Relaxed structures from a DFT study of interstitial H near the interface of SiO2 on the polar faces of GaN

They can include metastable forms and reference structures, such as a clean host or a free molecule. Learned potentials proposed many of the starting structures, and made any amorphous part.

A periodic cell (Ga79H7N75O73Si33, charge +1), relaxed in r2SCAN:
267
Lattice="11.4786 0 0 -0.4415 11.4701 0 0.483 -0.349 25.1699" pbc="T T T"
N 2.314 8.866 0.432
N 8.47 7.218 0.51
N 4.608 11.133 0.594
N 9.395 4.197 0.697
N 6.264 4.9 0.742
N 3.239 5.751 0.709
N 0.132 6.495 0.713
N 5.425 8.034 0.678
N 1.027 3.483 0.844
N 10.722 9.579 0.823
N 7.734 10.375 0.841
N 1.9 0.476 0.851
N 10.33 1.203 0.901
N 7.212 1.942 0.892
N 4.127 2.741 0.966
Ga 10.267 7.75 1.242
Ga 4.087 9.369 1.204
Ga 3.734 0.9 1.337
Ga 11.138 4.752 1.35
Ga 8.03 5.447 1.26
Ga 1.896 7.079 1.251
Ga 7.212 8.568 1.316
Ga 1.041 10.105 1.312
Ga 6.77 0.131 1.377
Ga 8.992 2.444 1.428
Ga 2.779 4.015 1.426
Ga 5.014 6.224 1.358
Ga 0.577 1.72 1.495
Ga 5.898 3.204 1.517
Ga 9.468 10.906 1.486
N 1.921 7.063 3.238
N 10.27 7.791 3.239
N 4.112 9.335 3.214
N 6.772 0.136 3.344
N 3.698 0.905 3.327
N 11.167 4.734 3.313
N 8.08 5.508 3.255
N 5.009 6.275 3.304
N 7.21 8.552 3.275
N 1.04 10.086 3.278
N 0.6 1.693 3.419
N 8.972 2.446 3.385
N 5.892 3.205 3.435
N 2.787 3.994 3.365
N 9.435 10.861 3.413
Ga 9.397 4.248 3.947
Ga 3.24 5.789 3.929
Ga 0.143 6.536 3.877
Ga 8.526 7.274 3.923
Ga 5.434 8.068 3.909
Ga 2.37 8.832 3.914
Ga 10.759 9.557 3.931
Ga 4.565 11.094 3.949
Ga 1.932 0.394 3.952
Ga 10.308 1.181 4.019
Ga 7.213 1.913 4.004
Ga 4.107 2.694 3.984
Ga 1.021 3.488 3.987
Ga 6.334 5.013 3.965
Ga 7.656 10.33 3.963
N 1.92 0.397 5.916
N 4.11 2.706 5.941
N 1.028 3.472 5.928
N 9.401 4.24 5.904
N 6.327 5.014 5.92
N 3.266 5.781 5.882
N 0.161 6.53 5.854
N 8.532 7.282 5.899
N 5.454 8.067 5.894
N 2.379 8.843 5.885
N 10.768 9.575 5.891
N 7.662 10.332 5.93
N 4.574 11.102 5.925
N 10.313 1.167 5.976
N 7.205 1.924 5.951
Ga 3.68 0.909 6.532
Ga 8.972 2.452 6.54
Ga 5.888 3.227 6.542
Ga 2.789 4.012 6.525
Ga 11.173 4.746 6.501
Ga 1.938 7.049 6.478
Ga 10.311 7.8 6.495
Ga 1.038 10.092 6.546
Ga 6.786 0.137 6.564
Ga 0.617 1.682 6.558
Ga 8.083 5.501 6.558
Ga 5.017 6.292 6.56
Ga 7.216 8.557 6.56
Ga 4.14 9.324 6.563
Ga 9.436 10.827 6.552
N 1.971 7.052 8.41
N 10.323 7.802 8.447
N 6.801 0.14 8.533
N 3.676 0.921 8.492
N 0.633 1.681 8.541
N 8.964 2.437 8.485
N 5.882 3.238 8.501
N 2.774 4.037 8.471
N 11.167 4.73 8.451
N 8.073 5.477 8.527
N 5.038 6.303 8.542
N 1.036 10.1 8.53
N 9.45 10.812 8.521
N 7.244 8.55 8.551
N 4.16 9.328 8.56
Ga 4.086 2.746 9.047
Ga 0.206 6.527 8.975
Ga 10.298 1.159 9.052
Ga 7.195 1.953 9.123
Ga 1.03 3.506 9.114
Ga 9.417 4.205 9.122
Ga 8.585 7.25 9.082
Ga 2.351 8.803 9.108
Ga 4.577 11.155 9.105
Ga 1.95 0.391 9.176
Ga 6.301 4.999 9.221
Ga 3.263 5.797 9.16
Ga 5.504 8.054 9.219
Ga 10.771 9.541 9.193
Ga 7.692 10.331 9.199
N 0.297 6.51 10.843
N 4.021 2.789 10.939
N 10.307 1.155 10.971
N 8.704 7.11 11.043
N 7.158 2.001 11.088
N 0.979 3.504 11.137
N 9.417 4.168 11.079
N 3.292 5.805 11.086
N 2.337 8.821 11.06
N 4.546 11.198 11.09
N 10.793 9.471 11.219
N 7.717 10.404 11.158
N 1.963 0.416 11.278
N 6.248 4.993 11.251
H 8.09 7.861 11.328
N 5.457 8.126 11.299
Ga 4.048 9.407 11.441
Ga 0.558 1.682 11.47
Ga 11.151 4.859 11.59
Ga 6.779 0.263 11.736
Ga 3.766 1.083 11.728
Ga 8.975 2.392 11.703
Ga 5.745 3.162 11.713
Ga 10.471 7.592 11.675
Ga 2.777 4.05 11.772
Ga 8.062 5.388 11.758
Ga 1.944 7.011 11.773
Ga 9.528 10.855 11.755
Ga 1.065 10.048 11.911
Ga 4.947 6.298 11.995
Ga 6.784 9.117 12.278
O 10.673 6.066 13.049
O 4.954 1.991 13.184
H 2.778 3.963 13.295
H 1.733 6.931 13.28
O 6.099 10.759 13.306
O 10.639 -0.076 13.383
O 8.779 1.829 13.416
O 8.212 5.343 13.544
O 1.431 9.708 13.638
O 4.798 6.416 13.812
O 7.516 8.825 13.919
Si 9.639 5.587 14.236
Si 9.657 0.814 14.327
Si 6.992 10.215 14.627
Si 4.971 2.405 14.793
O 6.063 3.621 14.849
O 10.159 4.214 14.888
O 3.13 8.079 14.958
Si 2.312 9.478 14.954
O 3.425 10.677 14.978
O 8.168 11.239 15.02
Si 3.91 6.67 15.147
O 3.514 2.883 15.297
O 2.817 5.454 15.314
O 9.652 6.803 15.3
O 10.533 1.65 15.402
O 5.451 1.147 15.682
O 0.98 3.445 15.652
O 5.893 10.12 15.796
Si 10.881 3.161 15.887
Si 2.487 3.985 15.92
O 7.373 5.823 16.012
Si 4.597 11.078 16.023
Si 6.775 4.3 16.151
O 1.44 9.562 16.293
Si 8.516 6.926 16.436
O 4.769 6.768 16.555
O 8.156 8.505 16.648
O 7.894 3.268 16.679
O 10.43 9.899 16.888
O 5.61 4.417 17.274
O 10.338 3.315 17.422
O 2.62 4.062 17.506
Si 0.432 9.616 17.527
Si 8.962 9.629 17.523
O 4.086 10.881 17.528
O 8.006 10.916 17.716
Si 5.255 5.898 17.863
O 9.103 6.466 17.869
Si 8.813 3.168 18.024
O 0.474 8.195 18.322
O 0.867 10.824 18.534
O 6.592 6.386 18.688
O 8.558 1.785 18.804
Si 2.706 4.843 18.907
O 4.046 5.765 18.919
Si 7.951 0.301 19.014
O 9.313 9.163 19.035
Si 4.807 -0.139 19.064
O 6.357 0.296 19.148
O 8.364 4.335 19.065
O 1.427 5.81 19.128
Si 8.132 5.943 19.063
O 3.939 1.2 19.33
Si 0.97 7.296 19.58
O 2.799 3.662 19.984
O 3.975 10.068 20.02
Si 1.141 -0.15 20.081
O 2.266 8.016 20.225
Si 3.059 2.116 20.344
O 1.598 1.38 20.353
Si 9.377 10.088 20.378
O 8.086 11.059 20.36
O 8.598 6.588 20.459
O 10.633 11.097 20.475
O 11.226 7.118 20.65
Si 2.83 9.357 20.937
O 1.605 10.407 21.053
Si 9.764 7.346 21.297
O 9.457 8.93 21.487
O 3.917 2.228 21.708
O 5.356 0.069 22.311
O 3.238 8.93 22.456
Si 4.831 1.497 22.807
O 9.669 6.746 22.824
O 5.737 8.974 23.39
O 4.94 4.49 23.492
O 11.081 4.588 23.536
O 1.123 7.655 23.511
O 9.787 2.23 23.616
O 6.052 2.252 23.574
O 8.38 4.423 23.631
O 2.342 5.051 23.554
O 6.983 6.57 23.648
O 1.138 1.198 23.728
O 7.802 -0.24 23.793
O 4.285 6.926 23.796
O 8.327 8.639 23.838
Si 2.295 8.706 23.775
Ga 5.613 10.717 23.752
O 9.927 10.656 23.818
Ga 0.774 5.902 23.916
Si 8.538 7.052 23.939
O 1.65 10.206 23.875
O 3.72 1.026 23.964
Si 9.807 3.771 24.039
Ga 6.619 4.018 23.957
Ga 10.872 0.898 24.092
Si 3.793 5.395 24.078
Si 5.747 7.574 24.073
Si 8.459 10.177 24.237
Si 2.324 0.283 24.26
H 7.668 1.561 25.035
H 1.52 3.078 24.989
H 11.151 9.352 24.976
H 4.696 2.417 25.12

A periodic cell (Ga79H7N75O73Si33, charge +1), relaxed in r2SCAN:
267
Lattice="11.4786 0 0 -0.4415 11.4701 0 0.483 -0.349 25.1699" pbc="T T T"
N 2.299 8.849 0.43
N 8.455 7.199 0.507
N 4.588 11.113 0.591
N 9.376 4.18 0.697
N 6.246 4.88 0.743
N 3.219 5.733 0.705
N 0.115 6.481 0.709
N 5.408 8.013 0.678
N 1.882 0.46 0.844
N 1.009 3.465 0.837
N 10.705 9.558 0.824
N 7.715 10.353 0.842
N 10.313 1.188 0.896
N 7.193 1.923 0.886
N 4.104 2.722 0.959
Ga 1.879 7.063 1.247
Ga 10.248 7.731 1.241
Ga 4.068 9.35 1.201
Ga 3.713 0.881 1.333
Ga 11.122 4.735 1.338
Ga 8.01 5.43 1.255
Ga 7.195 8.546 1.312
Ga 1.026 10.089 1.304
Ga 6.749 0.112 1.368
Ga 8.972 2.425 1.42
Ga 2.759 3.997 1.423
Ga 4.992 6.203 1.353
Ga 0.56 1.703 1.491
Ga 5.875 3.18 1.509
Ga 9.451 10.891 1.475
N 1.9 7.043 3.237
N 10.247 7.77 3.248
N 4.085 9.316 3.21
N 6.744 0.118 3.335
N 3.674 0.885 3.324
N 11.148 4.713 3.302
N 8.056 5.489 3.262
N 4.979 6.252 3.299
N 7.186 8.53 3.282
N 1.021 10.067 3.271
N 0.579 1.671 3.416
N 8.946 2.425 3.378
N 5.862 3.18 3.427
N 2.763 3.973 3.362
N 9.414 10.844 3.403
Ga 9.381 4.222 3.931
Ga 6.298 4.986 3.949
Ga 3.211 5.764 3.935
Ga 0.128 6.508 3.869
Ga 8.503 7.255 3.922
Ga 5.398 8.044 3.895
Ga 2.344 8.812 3.918
Ga 10.743 9.547 3.917
Ga 7.632 10.322 3.943
Ga 4.538 11.076 3.949
Ga 1.91 0.372 3.954
Ga 10.286 1.163 4.013
Ga 7.185 1.893 3.998
Ga 4.077 2.671 3.989
Ga 0.999 3.466 3.985
N 0.145 6.497 5.849
N 1.895 0.373 5.915
N 7.17 1.906 5.944
N 4.071 2.68 5.947
N 0.997 3.449 5.922
N 9.385 4.211 5.888
N 6.279 4.981 5.904
N 3.23 5.75 5.889
N 8.505 7.263 5.944
N 5.403 8.038 5.878
N 2.345 8.819 5.891
N 10.753 9.567 5.877
N 7.634 10.331 5.909
N 4.544 11.079 5.924
N 10.285 1.145 5.968
Ga 10.336 7.794 6.445
Ga 8.939 2.426 6.532
Ga 5.846 3.196 6.55
Ga 2.749 3.981 6.549
Ga 11.152 4.715 6.517
Ga 8.036 5.426 6.498
Ga 1.916 7.026 6.497
Ga 7.142 8.577 6.494
Ga 9.412 10.808 6.543
Ga 6.748 0.124 6.57
Ga 3.649 0.882 6.553
Ga 0.594 1.66 6.559
Ga 4.978 6.26 6.564
Ga 4.101 9.306 6.57
Ga 1.019 10.078 6.569
N 1.93 7.031 8.43
N 10.314 7.796 8.433
N 6.768 0.116 8.537
N 3.643 0.885 8.51
N 0.602 1.652 8.521
N 8.92 2.435 8.465
N 5.843 3.213 8.504
N 2.716 3.997 8.494
N 11.138 4.703 8.467
N 8.023 5.448 8.502
N 4.994 6.262 8.538
N 7.183 8.555 8.509
N 9.426 10.785 8.505
Ga 8.533 7.244 8.587
N 4.133 9.299 8.554
N 1.012 10.078 8.554
Ga 10.267 1.154 9.02
Ga 0.171 6.495 9.003
Ga 7.162 1.932 9.138
Ga 4.045 2.712 9.066
Ga 9.383 4.193 9.129
Ga 2.333 8.782 9.141
Ga 4.544 11.119 9.139
Ga 1.906 0.386 9.231
Ga 0.975 3.442 9.183
Ga 6.249 4.965 9.245
Ga 3.213 5.756 9.177
Ga 5.453 8.01 9.227
Ga 10.749 9.538 9.223
Ga 7.675 10.33 9.202
H 8.332 7.538 10.544
N 10.221 1.165 10.898
N 0.201 6.517 10.868
N 3.977 2.752 10.95
N 7.121 1.951 11.088
N 9.342 4.207 11.064
N 3.217 5.759 11.101
N 2.36 8.79 11.09
N 4.529 11.145 11.129
N 0.886 3.421 11.207
N 7.724 10.339 11.162
N 1.921 0.402 11.287
N 6.207 4.949 11.258
N 5.477 8.05 11.256
N 10.782 9.471 11.266
N 8.48 7.289 11.52
Ga 4.105 9.338 11.497
Ga 11.096 4.832 11.61
Ga 6.788 0.165 11.732
Ga 0.423 1.563 11.714
Ga 8.919 2.405 11.673
Ga 5.706 3.107 11.739
Ga 9.53 10.898 11.711
Ga 3.738 1.045 11.755
Ga 2.705 3.99 11.798
Ga 7.991 5.384 11.836
Ga 1.89 6.992 11.787
Ga 10.397 7.591 11.774
Ga 1.095 10.036 11.926
Ga 4.896 6.257 11.977
Ga 7.173 8.676 12.068
O 10.636 6.027 13.076
O 10.955 0.326 13.199
O 4.883 2.06 13.215
H 2.708 3.945 13.322
H 1.654 6.944 13.293
O 8.966 2.023 13.442
O 6.648 -0.123 13.48
O 8.204 5.22 13.606
O 1.474 9.784 13.668
O 4.806 6.367 13.797
O 7.332 8.971 13.832
Si 9.836 0.955 14.278
Si 9.615 5.568 14.281
Si 7.051 10.429 14.495
Si 4.957 2.467 14.819
O 8.498 11.164 14.784
O 6.068 3.667 14.869
O 3.194 8.111 14.873
O 10.177 4.273 15.023
Si 2.398 9.519 14.951
O 3.545 10.682 14.965
Si 3.934 6.693 15.128
O 3.506 2.967 15.31
O 2.797 5.527 15.327
O 9.607 6.862 15.253
O 10.611 1.696 15.481
O 0.998 3.514 15.738
O 5.403 1.253 15.772
O 6.087 10.334 15.798
Si 10.914 3.211 15.986
Si 2.502 4.061 15.953
O 7.366 5.879 16.023
Si 4.697 11.14 16.021
Si 6.787 4.346 16.163
O 1.552 9.569 16.311
Si 8.517 6.978 16.437
O 4.78 6.809 16.542
O 7.919 3.331 16.703
O 8.196 8.557 16.663
O 10.52 9.887 16.858
O 5.631 4.471 17.299
O 10.355 3.34 17.514
O 2.681 4.139 17.531
Si 0.51 9.605 17.52
Si 9.043 9.674 17.5
O 4.156 10.851 17.51
O 8.146 11.006 17.688
Si 5.278 5.961 17.862
O 9.126 6.487 17.853
Si 8.812 3.221 18.065
O 0.533 8.178 18.306
O 0.924 10.806 18.545
O 6.615 6.466 18.674
O 8.538 1.844 18.844
Si 2.77 4.89 18.941
O 4.084 5.847 18.94
Si 4.865 -0.159 19.042
Si 8.011 0.327 18.997
O 9.391 9.211 19.02
O 6.42 0.254 19.122
O 8.354 4.391 19.098
Si 8.145 6 19.056
O 1.471 5.818 19.202
O 4.009 1.19 19.321
Si 0.998 7.313 19.599
O 2.91 3.684 19.985
O 4.026 10.06 20.017
Si 1.199 -0.12 20.073
O 1.645 1.422 20.291
Si 3.123 2.124 20.314
O 2.269 8.061 20.256
O 8.149 11.091 20.345
Si 9.437 10.121 20.37
O 8.604 6.654 20.451
O 10.698 11.122 20.494
O 11.239 7.145 20.653
Si 2.87 9.393 20.95
O 1.685 10.487 21.074
Si 9.778 7.381 21.297
O 9.489 8.967 21.489
O 3.938 2.212 21.706
O 5.363 0.049 22.309
O 3.252 8.95 22.477
Si 4.832 1.473 22.808
O 9.67 6.751 22.817
O 5.739 8.952 23.392
O 4.927 4.469 23.494
O 11.066 4.575 23.539
O 1.126 7.637 23.496
O 6.044 2.23 23.588
O 9.771 2.217 23.615
O 8.367 4.416 23.631
O 2.327 5.031 23.55
O 6.974 6.551 23.647
O 1.125 1.187 23.723
O 7.789 -0.255 23.8
O 4.274 6.907 23.792
O 8.319 8.623 23.834
Si 2.286 8.697 23.772
O 9.914 10.641 23.829
Ga 5.601 10.693 23.752
Ga 0.763 5.89 23.907
Si 8.53 7.036 23.929
O 1.614 10.185 23.881
O 3.71 0.994 23.953
Si 9.791 3.757 24.037
Ga 6.607 4 23.954
Ga 10.858 0.885 24.085
Si 3.777 5.376 24.073
Si 5.737 7.552 24.071
Si 2.308 0.265 24.25
Si 8.445 10.159 24.236
H 7.645 1.543 25.029
H 1.504 3.057 24.983
H 11.135 9.328 24.976
H 4.672 2.398 25.114

A periodic cell (Ga79H7N75O73Si33, charge -1), relaxed in r2SCAN:
267
Lattice="11.4786 0 0 -0.4415 11.4701 0 0.483 -0.349 25.1699" pbc="T T T"
N 2.3 8.885 0.422
N 8.463 7.242 0.496
N 4.6 11.15 0.585
N 9.385 4.218 0.681
N 6.254 4.919 0.722
N 3.224 5.77 0.7
N 0.118 6.514 0.701
N 5.415 8.051 0.668
N 1.896 0.499 0.84
N 1.016 3.506 0.832
N 10.717 9.602 0.812
N 7.729 10.392 0.82
N 10.322 1.223 0.889
N 7.203 1.961 0.871
N 4.117 2.759 0.946
Ga 10.259 7.775 1.245
Ga 4.076 9.386 1.206
Ga 3.729 0.921 1.344
Ga 8.019 5.47 1.255
Ga 1.879 7.098 1.254
Ga 7.203 8.588 1.314
Ga 1.033 10.128 1.321
Ga 6.764 0.152 1.371
Ga 8.981 2.466 1.421
Ga 2.769 4.031 1.425
Ga 11.127 4.775 1.351
Ga 5.002 6.24 1.355
Ga 0.57 1.743 1.491
Ga 5.888 3.223 1.506
Ga 9.461 10.925 1.483
N 8.07 5.536 3.235
N 1.9 7.091 3.228
N 10.259 7.819 3.226
N 4.097 9.36 3.199
N 6.759 0.166 3.325
N 3.692 0.931 3.319
N 11.159 4.765 3.303
N 4.992 6.297 3.289
N 7.198 8.58 3.258
N 1.03 10.11 3.277
N 0.593 1.72 3.406
N 8.959 2.474 3.366
N 5.881 3.232 3.413
N 2.777 4.015 3.352
N 9.43 10.886 3.4
Ga 9.387 4.276 3.946
Ga 3.217 5.815 3.928
Ga 0.124 6.567 3.899
Ga 8.516 7.304 3.924
Ga 5.421 8.092 3.907
Ga 2.361 8.852 3.928
Ga 10.748 9.578 3.949
Ga 1.925 0.421 3.958
Ga 10.297 1.212 4.013
Ga 7.2 1.945 4.005
Ga 4.103 2.722 3.994
Ga 1.01 3.517 3.991
Ga 6.324 5.038 3.964
Ga 7.644 10.362 3.956
Ga 4.555 11.116 3.957
N 1.917 0.428 5.905
N 7.191 1.967 5.937
N 4.11 2.739 5.938
N 1.014 3.505 5.92
N 9.397 4.274 5.883
N 6.319 5.05 5.898
N 3.221 5.811 5.86
N 0.129 6.573 5.865
N 8.518 7.323 5.875
N 5.44 8.094 5.862
N 2.372 8.861 5.885
N 10.758 9.596 5.901
N 7.649 10.382 5.897
N 4.563 11.124 5.916
N 10.305 1.209 5.951
Ga 3.68 0.94 6.547
Ga 8.959 2.492 6.54
Ga 2.78 4.04 6.533
Ga 11.161 4.783 6.522
Ga 4.984 6.315 6.541
Ga 1.905 7.077 6.514
Ga 7.199 8.602 6.546
Ga 9.422 10.872 6.534
Ga 6.772 0.18 6.57
Ga 0.609 1.711 6.556
Ga 5.888 3.279 6.578
Ga 8.079 5.544 6.562
Ga 10.268 7.827 6.561
Ga 4.14 9.339 6.592
Ga 1.041 10.12 6.553
N 1.902 7.085 8.448
N 6.782 0.205 8.521
N 3.686 0.953 8.493
N 0.631 1.706 8.517
N 8.954 2.478 8.467
N 5.893 3.316 8.522
N 2.762 4.048 8.462
N 11.172 4.771 8.461
N 8.11 5.504 8.484
N 4.936 6.3 8.458
N 10.242 7.838 8.522
N 7.22 8.662 8.475
N 1.054 10.134 8.516
N 9.448 10.881 8.478
N 4.169 9.329 8.558
Ga 10.29 1.217 9.04
Ga 4.107 2.79 9.059
Ga 1.025 3.526 9.114
Ga 9.409 4.247 9.122
Ga 0.141 6.568 9.052
Ga 2.371 8.832 9.139
Ga 10.765 9.615 9.137
Ga 4.574 11.152 9.12
Ga 1.958 0.429 9.181
Ga 7.185 2.012 9.152
Ga 3.22 5.818 9.158
Ga 8.403 7.292 9.227
Ga 7.686 10.397 9.157
Ga 6.314 5.148 9.284
Ga 5.554 7.979 9.268
H 6.739 6.794 9.961
N 10.293 1.236 10.947
N 4.032 2.812 10.941
N 0.186 6.572 10.963
N 7.166 1.98 11.109
N 0.981 3.519 11.09
N 9.387 4.231 11.051
N 3.247 5.831 11.087
N 2.368 8.853 11.084
N 10.827 9.619 11.135
N 7.747 10.398 11.107
N 4.547 11.202 11.091
N 1.973 0.457 11.272
N 8.562 7.332 11.269
N 5.457 8.129 11.342
N 6.244 4.968 11.355
Ga 0.551 1.709 11.476
Ga 10.356 7.811 11.48
Ga 4.116 9.408 11.523
Ga 11.137 4.829 11.649
Ga 6.81 0.182 11.712
Ga 3.789 1.104 11.731
Ga 8.955 2.458 11.727
Ga 9.525 10.944 11.707
Ga 5.759 3.151 11.756
Ga 2.765 4.064 11.764
Ga 8.069 5.482 11.806
Ga 1.911 7.052 11.811
Ga 7.266 8.663 11.932
Ga 1.096 10.093 11.896
Ga 4.934 6.308 11.998
O 4.872 2.027 13.205
O 10.731 -0.013 13.318
H 2.717 3.97 13.286
H 1.751 6.972 13.319
O 11.065 5.372 13.373
O 6.133 11.268 13.439
O 8.973 1.954 13.472
O 8.389 5.203 13.548
O 1.412 9.698 13.635
O 7.432 8.977 13.724
O 4.753 6.336 13.83
Si 9.749 0.818 14.328
Si 9.784 5.335 14.331
Si 6.983 10.353 14.456
Si 4.933 2.392 14.81
O 6.086 3.552 14.897
Si 2.314 9.456 14.933
O 3.433 10.645 14.943
O 3.137 8.063 14.981
O 8.283 11.2 14.976
Si 3.889 6.637 15.158
O 3.475 2.906 15.289
O 9.927 4.099 15.349
O 9.728 6.698 15.252
O 2.753 5.466 15.369
O 10.626 1.539 15.493
O 5.952 10.152 15.71
O 5.356 1.155 15.752
O 0.927 3.447 15.784
Si 2.45 3.981 15.942
O 7.427 5.717 16.025
Si 4.624 11.042 15.974
Si 10.864 3.032 16.082
Si 6.811 4.206 16.198
O 1.445 9.539 16.282
Si 8.599 6.816 16.395
O 4.769 6.72 16.565
O 8.214 8.392 16.62
O 7.859 3.142 16.814
O 10.433 9.865 16.888
O 5.628 4.373 17.304
O 2.684 4.018 17.522
Si 0.436 9.585 17.509
Si 8.954 9.557 17.486
O 4.104 10.775 17.483
O 10.348 3.051 17.643
O 7.993 10.841 17.727
Si 5.278 5.858 17.863
O 9.152 6.357 17.855
Si 8.788 3.047 18.147
O 0.49 8.173 18.33
O 0.88 10.797 18.514
O 6.624 6.346 18.682
Si 2.74 4.81 18.907
O 4.081 5.729 18.947
Si 4.765 -0.208 19.009
Si 7.906 0.185 19.042
O 8.471 1.69 18.953
O 9.312 9.086 19.006
O 8.371 4.273 19.14
O 1.451 5.772 19.097
Si 8.16 5.883 19.051
O 6.316 0.179 19.165
O 3.916 1.155 19.259
Si 0.979 7.245 19.567
O 2.788 3.622 19.985
O 3.897 10.041 20.005
Si 1.114 -0.191 20.055
O 2.266 7.946 20.249
Si 3.064 2.069 20.301
Si 9.376 10.018 20.339
O 1.609 1.322 20.355
O 8.613 6.558 20.446
O 8.036 10.912 20.376
O 10.587 11.09 20.398
O 11.244 7.03 20.641
Si 2.782 9.317 20.936
O 1.517 10.321 21.043
Si 9.786 7.296 21.282
O 9.537 8.888 21.465
O 3.949 2.187 21.647
O 5.349 0.046 22.315
O 3.216 8.928 22.458
Si 4.837 1.487 22.783
O 9.666 6.731 22.823
O 5.737 8.98 23.379
O 6.056 2.256 23.536
O 4.917 4.482 23.493
O 11.077 4.595 23.521
O 2.33 5.082 23.538
O 1.094 7.681 23.512
O 9.787 2.244 23.599
O 8.367 4.418 23.608
O 6.985 6.587 23.64
O 1.133 1.22 23.719
O 7.797 -0.227 23.776
O 4.291 6.929 23.782
Si 2.272 8.726 23.78
O 8.34 8.661 23.8
Ga 5.61 10.718 23.763
O 9.924 10.678 23.797
O 3.71 1.056 23.937
Ga 6.607 4.022 23.947
Ga 0.757 5.921 23.913
Si 8.539 7.076 23.929
O 1.644 10.233 23.861
Si 9.798 3.784 24.028
Ga 10.869 0.916 24.09
Si 3.781 5.407 24.075
Si 5.745 7.584 24.07
Si 8.458 10.195 24.221
Si 2.321 0.308 24.253
H 7.66 1.578 25.014
H 1.506 3.102 24.978
H 11.149 9.373 24.965
H 4.674 2.431 25.1
